DFT results

Crystal, Space group, System, Functional, Remark, Total magnetic moment per cell [Bohr magnetons], Largest atomic spin magnetic moment [Bohr magnetons]
zincblende AlAs, F-43m, "neutral V_As center, 54-atom cell", PBEsol, "doubtful: the moment doesn't fit the electron count, so bands are partly filled on this k-mesh", 0.750, 0.036
YHBrI, P-6m2, "Hf substituting for Y (site 2 of 2), 1 in 8", optB88-vdW, -, 0.999, 0.264
Li₂RhO₂F, P-3m1, "neutral V_Rh center, 54-atom cell", r²SCAN, -, 3, 0.261
Ba₂Cu₂CoO₂S₂, I4/mmm, "neutral V_Co center, 36-atom cell", HSE06, -, 7.081, 2.565